Computed values

Within GGA-PBEsol, the band of the Si-O stretch of OH bonded to Si (mixed with the motion of the slab's own bonds; one mode per cell) at the reacting site before the step O-HfCl3* + H2 → O-HfHCl2* + HCl (earlier: HfCl4 binds at O-H and loses Cl as HCl) on α-cristobalite SiO2(101) with 4.9 single silanols per nm² (1.6 nm² cell) (remark: not checked against measurements; rough, from few k-points) is found to have an in-plane infrared intensity Ix + Iy per cell of 22 km/mol.